{"formula": "Pd3AuSn2", "sg": "P-3m1", "case": "+2% uniaxial strain along [1-100]", "xc": "PBEsol", "a-axis length [Å]": 4.600, "lattice constant c [Å]": 5.680, "mass per unit volume [g/cm3]": 12.23, "mean nearest-neighbour (NN) spacing [Å]": 2.719, "shortest Sn nearest-neighbour distance [Å]": 2.659, "maximum first-shell Sn–neighbour separation r_max [Å]": 3.187}
{"formula": "cobalt tantalum silicide (Co₃Ta₂Si₄)", "sg": "P-3m1", "xc": "MACE-MPA-0 (machine-learned potential)", "elastic constant C44 [GPa]": 73.04, "ν (Hill average)": 0.347, "polycrystalline longitudinal elastic wave velocity vl [km/s]": 5.612, "isotropic aggregate VS [km/s]": 2.717, "θD^el [K]": 373.6}
{"formula": "bismuth gallium indium sulfide (Bi₂GaInS₆)", "sg": "P-6m2", "case": "-3% uniaxial deformation along [0001]", "xc": "PBEsol", "mean atomic volume [A^3/atom]": 24.2}
{"formula": "calcium osmium hydride (Ca₂OsH₆)", "sg": "Fm-3m", "case": "(110)-plane biaxial strain: +1%", "xc": "PBE", "mean atomic volume [A^3/atom]": 10.8}
{"formula": "manganese tin sulfide (MnSnS₃)", "sg": "R3", "xc": "HSE06", "calculated VBM–CBM gap [eV]": 0.00}
{"formula": "intermetallic TaNbAl₆", "sg": "Cmmm", "case": "under biaxial strain of -2.25% in the (010) plane, other dimensions fixed", "xc": "PBEsol", "remark": "without LO-TO splitting", "highest optical phonon frequency at Γ [cm^-1]": 434}
{"formula": "lanthanum yttrium aluminum oxide (LaYAl₂O₆)", "sg": "I-42m", "case": "-1.5% uniaxial deformation along [001]", "xc": "r2SCAN", "remark": "doubtful", "harmonic mean of the directional hole effective masses [m0]": 2.225}
{"formula": "hafnium titanium oxide (Hf₃TiO₈)", "sg": "C222", "case": "(001)-plane biaxial strain: +1%", "xc": "MACE-MPA-0+D3(BJ) (machine-learned potential)", "strain energy [meV/atom]": 1.652, "average in-plane stress (tensile positive) [GPa]": 1.955}
{"formula": "Sn4Se3Te", "sg": "Pm", "case": "on the lattice of Ge4Se3Te", "xc": "LDA", "near-Fermi-level density of states (DOS, window half-width ≈ 0.2 eV) [states/eV per atom]": 0.070}
{"formula": "orthorhombic potassium metaniobate", "xc": "HSE06@PBE", "calculated direct gap Eg,dir [eV]": 4.632}
{"formula": "chromium tantalum nitride (CrTaN₂)", "sg": "R-3m", "case": "using the CrMoN₂ cell parameters", "xc": "PBEsol", "mean nearest-neighbour (NN) spacing [Å]": 2.068, "average distance from the Ta site to its 6 nearest neighbors [Å]": 2.170}
{"formula": "lead cadmium selenide (PbCdSe₂)", "sg": "Cm", "xc": "rev-vdW-DF2", "a-axis length [Å]": 12.06, "b-axis length [Å]": 4.095, "lattice constant c [Å]": 4.320, "mass per unit volume [g/cm3]": 7.431, "mean nearest-neighbour (NN) spacing [Å]": 2.795, "lattice angle β of the conventional cell [°]": 90.30}
{"formula": "TaNbN2", "sg": "P-6m2", "xc": "PBEsol", "softest optical mode frequency at q = 0 (negative if unstable) [cm^-1]": 183.4}
{"formula": "Ag₃CuCl₂Br₂", "sg": "R-3m", "xc": "PET-OMAD-S (machine-learned potential)", "remark": "without LO-TO splitting", "highest optical phonon frequency at Γ [cm^-1]": 209}
{"formula": "LaSe (lanthanum monoselenide)", "sg": "Fm-3m", "case": "using the LaS cell parameters", "xc": "PBE", "B0 [GPa]": 113, "experiment": "unstrained LaSe (Fm-3m): bulk modulus = 74 GPa"}
{"formula": "intermetallic Ti₃Mo₃Co₇", "sg": "R3m", "case": "(11-20)-plane biaxial strain: +1.5%", "xc": "EAM (force field)", "mean atomic volume [A^3/atom]": 14.0}